Simulation summary

[DFT (PBEsol)] Co2Pt4AuNi (space group P4mm): density ρ = 17.48 g/cm^3, average distance from each atom to its closest neighbor = 2.608 angstrom, a-axis length = 2.705 angstrom, c lattice constant = 14.98 angstrom, average Ni-site bond length (12 nearest neighbors) = 2.637 angstrom
[MS2] Li2MnSiSe4 (space group I-42m), +2.25% biaxial strain in the (001) plane, other dimensions held: reciprocal of the direction-averaged inverse hole effective mass = 1.642 m0, max. atomic spin moment ms = 4.324 μ_B
[TASK] C27H22N2O (space group P-1): conduction-band effective mass = 3.20 m0
[PET-OMat-S+D3(BJ) (machine-learned potential)] Cs2KGaF6 (space group Fm-3m), +1% uniaxial strain along [001]: atomic volume = 18.7 Å³/atom